DFT results

* Cu(100) + 11.8 Br/nm² (adsorbed on the bare surface), simulation cell with a 1.01 nm² cross-section parallel to the surface: r2SCAN+rVV10 (remark: a rebuilt layer, which a real surface needn't reach; from a provisional projection) mean ICOHP of the intact back bonds to Cu before the modification (lifted surface Cu bonded to 3 Br of the added atoms) -1.09 eV, mean ICOHP of the intact back bonds to Cu after the modification (lifted surface Cu bonded to 3 Br of the added atoms) -0.65 eV